Simulation summary

Compound & Space group & Method & E$_{f}$ [eV atom⁻¹] & experiment \\
\hline
YCoHfN$_{3}$ & C2/m & r2SCANh & -1.4 & - \\
TeF4 & P212121 & r2SCAN+rVV10 & -2.3 & formation enthalpy -1032.2 kJ/mol (298 K) \\
BaHf$_{5}$Sn$_{3}$ & C2/m & r2SCAN & -0.4 & - \\
InVO4 & Pca21 & r2SCANh & -2.1 & - \\
Cu$_{2}$SiO$_{3}$(SeO$_{3}$) & P$\bar{1}$ & HSE06+D3 & -1.3 & - \\
Ag2Zn2SiO5 & P-1 & r2SCAN & -1.6 & - \\
ZrTi$_{2}$O$_{5}$ & C2/c & r2SCAN+U & -3.4 & - \\
ZnGa$_{2}$SiO$_{6}$ & Aem2 & r2SCAN & -2.3 & - \\